| compound | symmetry | case | theory | remark | result |
|---|---|---|---|---|---|
| Mo | Im-3m | interstitial Cl at the 1/2⟨111⟩ screw dislocation, Burgers vector 1/2⟨111⟩, line along ⟨111⟩, one defect per 8.1 Å of line | RPBE on PBEsol geometries | the same calculation in r2SCAN missed its lab check in other metals | dislocation binding energy E_b (E_b > 0 means attraction) 3.23 eV |
| dissociation of adsorbed CH3C(C)C(CH2)CH3 into adsorbed CH3C(CH2)C(C)CH2 and H on Ru(10-15) | - | - | rev-vdW-DF2 | - | stretched C-H bond length in the TS geometry (bond breaking) 1.40 Å; ν_imag of the transition state (magnitude, slab frozen) 691 cm^-1; net Bader charge on the adsorbate in the activated complex -0.82 e; E_ZPE(TS) − E_ZPE(IS) -0.10 eV |
| amorphous InGaZnO4 of low density (5.53 g/cm³) | - | In atom (neighbours O at 2.01, 2.16, 2.17, 2.22 and 2.29 Å; nearest metal In at 3.25 Å; 4.72 Å from the defect) at an O vacancy holding one H (charge 0; as H on metal; the missing O was bonded to 2 In and 1 Ga; nearest metals Ga at 1.7 Å, In at 2.6 Å, Ga at 2.9 Å, Zn at 3.2 Å and Ga at 3.5 Å) | HSE06 on r²SCAN geometries | a learned potential made the glass; it may ionize in a larger cell; this form is never the stable one in HSE06 | integrated s spin density within the atom's PAW sphere 0.006 electrons; on-site p spin magnetisation within the PAW radius 0.002 electrons; d spin density integrated over the atom's PAW sphere 0.001 electrons |
| (CH3)3CN/NbSi2(10-12) adlayer system with Si termination | - | 1.53 nm² cell | r²SCAN+rVV10//rev-vdW-DF2 | not checked against measurements | average formation energy ΔE_form per adsorbed species at 0.7 adsorbates/nm², with gaseous CH4, NH3 and H2 as references 1.87 eV; average formation energy ΔE_form per adsorbed species at 1.3 adsorbates/nm², with gaseous CH4, NH3 and H2 as references 1.90 eV; average formation energy ΔE_form per adsorbed species at 2.0 adsorbates/nm², with gaseous CH4, NH3 and H2 as references 1.91 eV; average formation energy ΔE_form per adsorbed species at 2.6 adsorbates/nm², with gaseous CH4, NH3 and H2 as references 2.02 eV; average formation energy ΔE_form per adsorbed species at 3.3 adsorbates/nm², with gaseous CH4, NH3 and H2 as references 2.23 eV; average formation energy ΔE_form per adsorbed species at 3.9 adsorbates/nm², with gaseous CH4, NH3 and H2 as references 2.46 eV |
| amorphous In-Ga-Zn oxide (In:Ga:Zn = 4:2:3) | - | O atom (bonded to 3 In and 1 Zn at 1.99 to 2.26 Å), defect-free, quenched sample 2 | r²SCAN with semicore states | such values missed their lab check; a learned potential made the glass | C_Q (e²qQ/h) of ¹⁷O 2.22 MHz |
| Σ9 (111)/(-1-15)[1-10] asymmetric tilt grain boundary in rock-salt MgO | - | - | DFT-r2SCAN | - | distance of closest approach between Mg atoms 2.69 Å; min. Mg–O distance, d_min 1.90 Å; distance of closest approach between O atoms 2.67 Å |
| the aqueous cleavage of the Si-O bond of Si(NH2)(OH)2-OSiH3 (a cluster model of silicon oxynitride) by water | - | 3 further explicit waters, in pure water, associative path | PBE0-D3(BJ)/SMD//B3LYP-D4 | this method missed its lab check; the change with temperature is unreliable; probably overstates the barrier, as another protonated group would leave first | log10 of the Eyring rate constant per bond (s⁻¹) in pure water at 80 °C 3.1; log10 of the Eyring rate constant per bond (s⁻¹) in pure water at 160 °C 3.4 |
| interface between SiO2 and Si(001) in model 3 | - | Si dangling bond (backed by three Si, a centre of the Pb family) with B in place of the Si near the interface, 0.9 Å into the Si from interface 1 | DFT-r2SCAN | one site in one model; not checked against measurements | passivation reaction energy (negative if exothermic) exchanging atoms with α-rhombohedral B and Si (Fermi level at mid-gap of Si) 0.02 eV |
| bare Co(0001) | - | ordered monolayer of the phosphonic acid C4H11O3P (R-PO(OH)2 → RPO3H* + ½ H2, R = butyl), 4.76 molecules per nm², 1 per cell | r²SCAN+rVV10 on rev-vdW-DF2 geometries | this kind of calculation missed its lab check; such changes were mostly too negative | work function change upon coating -1.76 eV |
| bare W(110) | - | reaction MoCl5 → MoCl4* + Cl* at a full inhibitor layer of trimethylamine (bound by NMe3 → C3H8N* + ½ H2; 3.4 per nm²), 1.48 nm² cell | r²SCAN+rVV10 | - | transition-state Mo–Cl distance (reacting atoms) 3.10 Å; transition-state Mo–W distance (reacting atoms) 3.19 Å; transition-state Cl–W distance (reacting atoms) 2.46 Å |
| gas-phase dissociation Ge(O)Me⁻ → GeMe + O⁻ | - | - | ωB97M-V//ωB97X-D3(BJ) | not checked against measurements | D(0 K) 5.15 eV |
| reaction Ni(dmap)2* → Ni(CH3N(CH3)CH2C(CH3)O)(dmap)* + H* on Ni-terminated δ-Ni2Si(100) (axes b < a < c) | - | dmap: 1-dimethylamino-2-propoxide | optB88-vdW//rev-vdW-DF2 | the same calculation in rev-vdW-DF2 missed its lab check; the barrier may be too low, as DFT didn't follow the whole path | E_a from the adsorbed reactant 1.28 eV; transition-state energy referenced to the vapour-phase reactant -1.53 eV |
| surface-fluorinated wurtzite ZnO(10-10), θ(F) = 11.9 nm⁻² | - | reaction Zn* + F* + HCOOH(g) → Zn(HCOO)* + HF(g) at a top Zn atom (originally bonded to 4 F and 1 O), 1.34 nm² cell | r²SCAN+rVV10 | not checked against measurements; the surface is metastable, as it has a lower form | reaction energy of the ligand's uptake -0.27 eV |
| amorphous In-Ga-Zn oxide (In:Ga:Zn = 1:3:2) | - | O atom (bonded to 2 In and 2 Zn at 1.97 to 2.26 Å), defect-free, quenched sample 7 | r²SCAN with semicore states | such values missed their lab check; a learned potential made the glass; the sign means little, as η is near 1 | C_Q (e²qQ/h) of ¹⁷O 1.40 MHz |
| non-crystalline In-Ga oxide of metal composition In:Ga = 3:1 | - | O atom (bonded to 2 In and 1 Ga; 3.13 Å from the defect) at interstitial H (charge -1; as a hydroxyl; nearest metals In at 2.6 Å, Ga at 2.8 Å, Ga at 2.8 Å, In at 2.9 Å and Ga at 3.0 Å) | LAK on r²SCAN geometries | such values missed their lab check; a learned potential made the glass; it may ionize in a larger cell; metals trap two of the electrons, and in HSE06 such forms are almost never as stable as charge +1 | C_Q (e²qQ/h) of ¹⁷O 4.17 MHz |
| borophosphosilicate glass with a 3:2:14 molar ratio of boron to phosphorus to silicon (model composition Si28B6P4O75) | - | reaction P-O + H2O → P-OH + H-O of one molecule with one P-O bond, at one 1.57 Å bond picked for a low transition state, with the attacked P bonded to 4 O, and the leaving O to 1 P and 1 Si at an angle of 128° to the bond | r²SCAN on r²SCAN+rVV10 geometries | the same calculation in r2SCAN+rVV10 missed its lab check on reaction energies; the glass is a bond-switching model | ΔE_rxn (vs. free molecule + empty glass, negative = favourable) -0.11 eV |
| Ge(GeH3)2F-H + CH3CO3H reaction (Ge–H oxidation in water, Ge cluster model) | - | 3 further explicit waters, etchant at 1 mol/L, multistep oxidation | r²SCAN-D4/SMD//B3LYP-D4 | this method missed its lab check; no saddle was found, so a constrained structure stands in for it | first transition-state free energy referenced to the reactants at infinite separation (germanium–oxygen bond formation, 25 °C) 30.4 kJ mol⁻¹ |
| an extra Ba atom in hydrogenated amorphous silicon carbonitride (SiCN:H) with 39% H | - | charge 0, mean over cells' lowest sites | DFT-r2SCAN | the glass is a bond-switching model | net Bader charge of Ba 1.53 e; net magnetic moment (spin) 0 μB |
| the aqueous equilibrium [Co(H2O)6]³⁺ + C3H4N2 ⇌ [Co(C3H4N2)(H2O)5]³⁺ + H2O | - | ligand, in any protonation state: pyrazole | r²SCAN-D4/SMD//B3LYP-D4 with 12 explicit outer waters | the same calculation in ωB97M-V/SMD missed its lab check; the method's mean absolute error on like measurements is 1.9 log units | log K for binding at 25 °C 6.2 |
| (101) surface of α-cristobalite SiO2 with 4.9 Q³ silanols/nm² | - | band of the Si-O stretch of O bonded to Hf and Si (mixed with the Hf-O stretch of O bonded to Hf and Si; one mode per cell) at the reacting site after the step Hf-O-H* + ZrCl4 → Hf-O-ZrCl3* + HCl (earlier: HfCl4 binds at O-H and loses Cl as HCl, then H2O replaces the grafted group's Cl with OH, releasing HCl (three times)), 1.6 nm² cell | r²SCAN+rVV10 | the product may have lower forms | average interatomic distance in the bonds that stretch 1.618 Å; Cartesian interatomic force constant along the bond 24.5 eV/Å²; band composition (share of the assigned motion) 53 % |
| polar Pca2₁ phase of ZrO2 with 3.12 cat.% Mg and 6.25 cat.% Nb | - | stress-free, one quasi-random Zr29Nb2MgO64 cell, single domain, axis 1 the long one and 3 along the polarization as counted from fluorite | DFT (LDA) | not checked against measurements | piezoelectric tensor component e33 -1.80 C m⁻²; piezoelectric tensor component e31 -1.37 C m⁻²; piezoelectric tensor component e32 -1.76 C m⁻²; piezoelectric tensor component e15 -0.20 C m⁻²; piezoelectric tensor component e24 0.79 C m⁻² |
| Hf-substitutional Ta in freestanding ML 1T-HfS2 | - | - | r²SCAN+rVV10 | - | preferred charge state when the Fermi level lies at the middle of the band gap 1 e |
| rhombohedral barium titanate | - | substitutional F on the O site (F_O), with the pure elements as reservoirs | r²SCAN with HSE06 band edges | not checked against measurements | formation energy for E_F in the middle of the band gap -2.08 eV; favoured charge state with the Fermi energy at the middle of the band gap 1 e |
| rhodium | Fm-3m | unsupported (110) film with a thickness of 0.67 nm, made, 5 atomic layers | DFT-r2SCAN | magnetic here, unlike the bulk, perhaps spuriously; functionals differ widely on its moments | density of states at the Fermi level 1.24 states/(eV atom) |
| the aqueous cleavage of the Ge-Si bond of Ge(SiH3)F2-SiH3 (a cluster model of SiGe) by HF2⁻ | - | 3 further explicit waters, etchant at 1 mol/L, an alternative to the lowest path found, associative path | ωB97M-V/SMD//B3LYP-D4 | this method missed its lab check; ωB97M-V's barriers for Ge and SiGe are far above those from measured etch rates | Gibbs free energy barrier at 25 °C (largest rise from the reactants or any preceding minimum) 144.6 kJ mol⁻¹ |
| copper | Fm-3m | In impurity on the (100) surface, unreconstructed, with the step along [011], on the vicinal (9 -1 1) surface with terraces 11.4 Å wide, one In per 7.6 Å of step | r²SCAN+rVV10 on rescaled PBEsol geometries | not checked against measurements; the binding is too near zero to tell its sign | step binding energy (most stable step site vs. most stable terrace site, positive if the step is favored) 0.05 eV; step energy change Δβ per unit length (In moved from terrace to step) -7 meV/Å; log10 of the step-to-terrace site occupancy ratio (most stable site of each, dilute Boltzmann estimate at 25 °C) 0.9; log10 of the step-to-terrace site occupancy ratio (most stable site of each, dilute Boltzmann estimate at 200 °C) 0.6; log10 of the step-to-terrace site occupancy ratio (most stable site of each, dilute Boltzmann estimate at 400 °C) 0.4 |
| SiMe3Cl adsorbed on amorphous HfO2 with 6.7 F per nm² | - | coverage 0.84 per nm², intact | RPA@PBEsol//r²SCAN+rVV10 | not checked against measurements; one small patch, and a learned potential made the glass; the surface is metastable, as it has a lower form | ΔE_ads (negative means binding) -0.77 eV |
| Si dangling bond (backed by two Si and one O) with added H near the interface of HfO2/nitrided SiO2 on Si(001) | - | 0.4 Å into the Si from interface 1, the upper (001) face of Si against SiO2 | DFT-r2SCAN | one site in one model; a lower structure may be missing; the same calculation in HSE06 missed its lab check | defect passivation energy with chemical potentials set by H2 molecules (Fermi energy at Si midgap, negative if exothermic) -1.31 eV |
| gas-phase reaction Ge(hfac)2 → Ge(hfac) + hfac | - | hfac: hexafluoroacetylacetonato | ωB97M(2)//PBE0-D3(BJ) | not checked against measurements | BDE at 298 K 325.1 kJ mol⁻¹ |
| gaseous Sn(vinyl)3 | - | name: trivinyltin | ωB97M-V without VV10//ωB97X-D3(BJ) | - | dipole moment 0.31 D |
| body-centered cubic tantalum | - | Ta-vacancy-assisted migration of Ta-site Mn, path: the lowest for long-range travel | DFT-PBEsol | it may have changed its form; this method missed its lab check | lowest migration barrier over all orientations under -2% biaxial strain in the (110) plane 1.630 eV |
| gas-phase ligand exchange between WF6 and Al(N(CH3)2)3 to form W(N(CH3)2)F5 and Al(N(CH3)2)2F | - | - | PBE0-D3(BJ)//ωB97X-D3(BJ) | not checked against measurements | Δ_rH(298 K) -87.4 kJ mol⁻¹ |